DFT results

According to hybrid DFT (HSE06), substitutional Ba on the Hf site paired with substitutional Ba on the Hf site (Ba_Hf–Ba_Hf) in monoclinic HfO₂ (P2₁/c, no. 14) (charge -1, spin 1/2, about C1 symmetry, nucleus: Ba with 9 O at 2.35 to 3.32 Å, part of the defect, 2.57 Å from the atom with the most spin) (remark: this charge is never the stable one) has a quadrupole coupling constant eQV_zz/h of ¹³⁷Ba of -103 MHz, an electric field gradient asymmetry parameter of 0.85, a ∫(ρ↑ − ρ↓) dV over the atom's Voronoi cell of -0.003 electrons and an atomic d spin population ρ_d (PAW sphere) of -0.003 electrons.